First-principles data

* Sc2ZrAu2 [P4/mbm]: r2SCAN main component V_zz of the EFG tensor at Au 34.8 ×10²¹ V/m², asymmetry parameter of the electric field gradient at Au 0.18, magnitude of the Au quadrupole coupling constant 460 MHz, highest ν_NQR(Au) 231 MHz
* Sc5Pd4Pt [P4/mmm, tetragonal]: r2SCAN main component V_zz of the EFG tensor at Pt -3.05 ×10²¹ V/m², asymmetry parameter of the electric field gradient at Pt 0.00
* AuGaS2 [Fdd2, orthorhombic]: r2SCAN main component V_zz of the EFG tensor at Au -44.3 ×10²¹ V/m², asymmetry parameter of the electric field gradient at Au 0.14, magnitude of the Au quadrupole coupling constant 586 MHz, highest ν_NQR(Au) 294 MHz
* Ba2RhGe [R3m, rhombohedral]: r²SCAN+rVV10 main component V_zz of the EFG tensor at Rh 9.89 ×10²¹ V/m², asymmetry parameter of the electric field gradient at Rh 0.11, main component V_zz of the EFG tensor at Ge 7.49 ×10²¹ V/m², asymmetry parameter of the electric field gradient at Ge 0.06, magnitude of the Ge quadrupole coupling constant 35.5 MHz, highest ν_NQR(Ge) 5.91 MHz
* W5Ir6Pt [Immm, orthorhombic]: r2SCAN main component V_zz of the EFG tensor at Pt -4.66 ×10²¹ V/m², asymmetry parameter of the electric field gradient at Pt 0.23
* Ba3Pt2Ga4 [C2/m]: r2SCAN main component V_zz of the EFG tensor at Pt -17.8 ×10²¹ V/m², asymmetry parameter of the electric field gradient at Pt 0.65
* YOsPO [P4/nmm, tetragonal]: r2SCAN main component V_zz of the EFG tensor at Os 23.3 ×10²¹ V/m², asymmetry parameter of the electric field gradient at Os 0.00, magnitude of the Os quadrupole coupling constant 484 MHz, highest ν_NQR(Os) 242 MHz
* Y5Au2In [I4/mcm]: r2SCAN main component V_zz of the EFG tensor at Au 18.9 ×10²¹ V/m², asymmetry parameter of the electric field gradient at Au 0.13, magnitude of the Au quadrupole coupling constant 249 MHz, highest ν_NQR(Au) 125 MHz, main component V_zz of the EFG tensor at In -5.82 ×10²¹ V/m², asymmetry parameter of the electric field gradient at In 0.00
* Hf2Hg [I4/mmm, tetragonal]: r2SCAN main component V_zz of the EFG tensor at Hf 9.79 ×10²¹ V/m², magnitude of the Hf quadrupole coupling constant 798 MHz, highest ν_NQR(Hf) 171 MHz, main component V_zz of the EFG tensor at Hg -11.9 ×10²¹ V/m², asymmetry parameter of the electric field gradient at Hg 0.00
* Zr3AuC [Cmcm, orthorhombic]: r2SCAN main component V_zz of the EFG tensor at Au 28.0 ×10²¹ V/m², asymmetry parameter of the electric field gradient at Au 0.64, magnitude of the Au quadrupole coupling constant 370 MHz, highest ν_NQR(Au) 197 MHz, asymmetry parameter of the electric field gradient at C 0.18
* Ti3Nb3Pt2 [R32, rhombohedral]: r2SCAN main component V_zz of the EFG tensor at Pt -1.85 ×10²¹ V/m², asymmetry parameter of the electric field gradient at Pt 0.00
* Y8Au3Te4Se [R-3m, rhombohedral]: r²SCAN+rVV10 main component V_zz of the EFG tensor at Au 18.9 ×10²¹ V/m², asymmetry parameter of the electric field gradient at Au 0.65, magnitude of the Au quadrupole coupling constant 250 MHz, highest ν_NQR(Au) 133 MHz
* Ag2HgGeTeS3 [Cm, monoclinic]: r²SCAN+rVV10 main component V_zz of the EFG tensor at Hg 18.4 ×10²¹ V/m², asymmetry parameter of the electric field gradient at Hg 0.69, magnitude of the Hg quadrupole coupling constant 172 MHz, highest ν_NQR(Hg) 92.7 MHz
* Mg4RhPd2Au [R-3m, rhombohedral]: r2SCAN main component V_zz of the EFG tensor at Au 2.35 ×10²¹ V/m², asymmetry parameter of the electric field gradient at Au 0.00, magnitude of the Au quadrupole coupling constant 31.0 MHz, highest ν_NQR(Au) 15.5 MHz
* Mg2AgAuGa [P21/m, monoclinic]: r2SCAN main component V_zz of the EFG tensor at Au 11.4 ×10²¹ V/m², asymmetry parameter of the electric field gradient at Au 0.11, magnitude of the Au quadrupole coupling constant 151 MHz, highest ν_NQR(Au) 75.5 MHz
* LaAuIn2 [I4/mmm, tetragonal]: r2SCAN main component V_zz of the EFG tensor at Au -2.88 ×10²¹ V/m², asymmetry parameter of the electric field gradient at Au 0.00
* Hf2ZrIr3 [Cmmm, orthorhombic]: r2SCAN main component V_zz of the EFG tensor at Hf 5.08 ×10²¹ V/m², asymmetry parameter of the electric field gradient at Hf 0.66, magnitude of the Hf quadrupole coupling constant 414 MHz, highest ν_NQR(Hf) 84.6 MHz
* PtIn5 [P21/m, monoclinic]: r2SCAN main component V_zz of the EFG tensor at Pt -7.01 ×10²¹ V/m², asymmetry parameter of the electric field gradient at Pt 0.59
* HgBePO4 [Pna21, orthorhombic]: r2SCAN main component V_zz of the EFG tensor at Hg 20.1 ×10²¹ V/m², asymmetry parameter of the electric field gradient at Hg 0.57, magnitude of the Hg quadrupole coupling constant 188 MHz, highest ν_NQR(Hg) 99.1 MHz
* YRhPtSi2 [I-4m2, tetragonal]: r2SCAN main component V_zz of the EFG tensor at Y -0.63 ×10²¹ V/m², main component V_zz of the EFG tensor at Pt -0.65 ×10²¹ V/m², asymmetry parameter of the electric field gradient at Pt 0.00
* Rh2Pt6Zn [C2/m]: r2SCAN main component V_zz of the EFG tensor at Rh -0.17 ×10²¹ V/m², asymmetry parameter of the electric field gradient at Rh 0.33
* MnIrPtGa [I-4m2, tetragonal]: r2SCAN main component V_zz of the EFG tensor at Ir 15.0 ×10²¹ V/m², asymmetry parameter of the electric field gradient at Ir 0.00
* Mg4Pt2Au [R-3m, rhombohedral]: r2SCAN main component V_zz of the EFG tensor at Au 2.19 ×10²¹ V/m², asymmetry parameter of the electric field gradient at Au 0.00, magnitude of the Au quadrupole coupling constant 28.9 MHz, highest ν_NQR(Au) 14.5 MHz
* Sr4AuIn [Pnma, orthorhombic]: r2SCAN main component V_zz of the EFG tensor at Au -12.7 ×10²¹ V/m², asymmetry parameter of the electric field gradient at Au 0.20, magnitude of the Au quadrupole coupling constant 168 MHz, highest ν_NQR(Au) 84.5 MHz